Simulation summary

Crystal & System & Theory & Remark & C_Q(¹⁷O) [MHz] \\
\hline
amorphous phase of InGaZnO$_{4}$ (270 K/ps quench) & O atom (bonded to 2 Ga; 3.09 Å from the defect) at an O vacancy (charge +2; the missing O was bonded to 2 In and 1 Zn; nearest metals Zn at 2.0 Å, In at 2.0 Å, In at 2.6 Å, Ga at 3.1 Å and Ga at 3.2 Å) & HSE06 on r2SCAN geometries & such values missed their lab check; a learned potential made the glass & 5.12 \\